Calculated properties

We ran RPBE//rev-vdW-DF2 on NH2NH adsorbed on Ir(211) precovered with hexafluoroacetylacetonate at 1.6 per nm² (1.82 nm² cell, hfac: hexafluoroacetylacetonate) (remark: the same calculation in rev-vdW-DF2 missed its lab check on clean surfaces) and found that its formation energy relative to NH3(g) and H2(g) is 0.64 eV.